DFT results

| formula | symmetry | system | functional | remark | result |
|---|---|---|---|---|---|
| FeSe | - | sheet, ε_biax = +1% in plane | MACE-MPA-0 (machine-learned potential) | - | energy relative to the unstrained cell 1.160 meV/atom; mean in-plane stress, positive in tension 0.555 N/m |
| ordered W0.5Mo0.5 | Cmmm, #65 | ε = +1.6% along [001], all other strain components zero | PET-OMat-S (machine-learned potential) | - | energy relative to the unstrained cell 5.342 meV/atom; uniaxial stress, positive in tension 6.610 GPa |
| ordered Mg0.75Zn0.25S | C2/m, #12 | (010) plane strained biaxially by +2.4% | PET-OMat-S (machine-learned potential) | - | energy relative to the unstrained cell 9.079 meV/atom; mean in-plane stress, positive in tension 3.399 GPa |
| MnFeCo3Ni3 | P4mm, #99 | uniaxially strained by +1.5% along [001] | CHGNet 0.3.0 (machine-learned potential) | - | energy relative to the unstrained cell 0.402 meV/atom; uniaxial stress, positive in tension 0.800 GPa |
| ordered Hf0.25Zr0.25Ti0.5O2 | C222, #21 | uniaxially strained by +1.2% along [001] | DFT-PBEsol | - | energy relative to the unstrained cell 0.757 meV/atom; uniaxial stress, positive in tension 1.674 GPa |
| AsF5 | I4/m, #87 | (001) plane strained biaxially by +0.8% | PBE+D3 | doubtful: it relaxed to a cell whose proportions differ from the given one's by over 8% | energy relative to the unstrained cell 0.481 meV/atom; mean in-plane stress, positive in tension 0.723 GPa |
| CsLuC2O6 | C2/c | -2% uniaxial strain along [100] | PET-OMat-S (machine-learned potential) | - | energy relative to the unstrained cell 0.689 meV/atom; uniaxial stress, positive in tension -0.692 GPa |
| MgZnGe2O6 | R3 | +1.6% uniaxial strain along [0001] | DFT-PBEsol | - | energy relative to the unstrained cell 1.679 meV/atom; uniaxial stress, positive in tension 3.719 GPa |